First-principles data

intermetallic TiCoPtGa, slab cut parallel to the (100) plane, approximately 10 Å thick, with Pb on the outermost Ga sites / HSE06 / vacuum work function 4.2 eV
gold copper germanide Au<sub>8</sub>CuGe<sub>2</sub> (space group #12), (0 1 0) slab, film thickness 5.3 Å / PBEsol / vacuum work function 5.0 eV
Nb2IrAl3 (space group P63/mmc), (10-10) surface, 8.9 Å film / HSE06 / vacuum work function 3.9 eV
hafnium cobalt germanide HfCoGe (space group #62), (1 0 0) slab, film thickness 12.8 Å / HSE06 / vacuum work function 4.7 eV
YCu2As2 (space group P-3m1), (11-20) surface, 8.1 Å film / r2SCAN / vacuum work function 4.4 eV
ordered Mg<sub>0.8</sub>Zn<sub>0.2</sub>In(1 0 1) slab (space group #123), film thickness 6.3 Å / HSE06 / vacuum work function 4.0 eV
intermetallic Sr<sub>2</sub>Ir<sub>2</sub>Sn(1 0 0) slab (space group #15), film thickness 9.9 Å / PBEsol / vacuum work function 3.1 eV
intermetallic Mg<sub>2</sub>YAu(0 1 0) slab (space group #63), film thickness 15.2 Å / r2SCAN / vacuum work function 2.9 eV